Simulation summary

With DFT-r2SCAN, we obtain for vanadium trialuminide (101) [I4/mmm, tetragonal] (D022 structure, 17.0 Å slab, relaxed in the 1×1 cell, cut between atomic planes 0.85 Å apart, with Al outermost on both sides, on one of the slab's two faces, for the Al atom 0.72 Å below the outermost atom) (remark: r2SCAN probably overstates the clean faces' magnetism) an outward displacement from the bulk site of 0.04 Å, a lateral displacement from the bulk site of 0.05 Å, a Bader charge of 0.03 e, a shortest Al-Al distance of 2.679 Å and an atomic magnetic moment of 0.00 μB.
With r2SCAN+rVV10, we obtain for a cubic MgO (100) slab model (rock salt, Fm-3m, 7 cation layers, no substrate) (3×3 cell, bare, doped with 1 Ca for Mg per 79 Å² cell, dopants in the outermost cation layer) (remark: not checked against measurements) a mean change on doping in the bond vectors of cation layer 7 (counted from the face near the dopants) of 0.00 Å.